DFT results

1. Cu₃Al (Pmmn), 0.2 at.% Cu excess, a < b: RPBE + transition-state theory with r2SCAN vibrations (remark: the same calculation in r2SCAN missed its lab check on diffusion in compounds; leaves out a mechanism that could be faster; a lower path may exist) activation energy for net-transport (not tracer) diffusion of Cu along the b axis at 300 °C 1.65 eV, log₁₀ of the b-axis Cu diffusivity for net mass transport (not the tracer diffusivity) in cm²/s at 100 °C -23.2, log₁₀ of the b-axis Cu diffusivity for net mass transport (not the tracer diffusivity) in cm²/s at 300 °C -15.3, log₁₀ of the b-axis Cu diffusivity for net mass transport (not the tracer diffusivity) in cm²/s at 400 °C -13.2
2. CuAl (C2/m), 0.2 at.% excess Cu, cell with β = 125°: PBEsol + transition-state theory with r2SCAN vibrations (remark: the same calculation in r2SCAN missed its lab check on diffusion in compounds; leaves out a mechanism that could be faster; a lower path may exist) activation energy for net-transport (non-tracer) diffusion of Cu along the c axis at 300 °C 1.89 eV, log₁₀(D_c / cm² s⁻¹) for net Cu transport at 100 °C (non-tracer) -26.0, log₁₀(D_c / cm² s⁻¹) for net Cu transport at 300 °C (non-tracer) -17.0, log₁₀(D_c / cm² s⁻¹) for net Cu transport at 400 °C (non-tracer) -14.5